DFT results

Q: What does DFT (r2SCAN) give for FeNbB (#189) (remark: doubtful)?
A: The net magnetization is 0.23 μB per atom.

Task: estimate the hybrid DFT (HSE06) result for AlInPAs (#156).
Answer: theoretical lowest direct bandgap 2.086 eV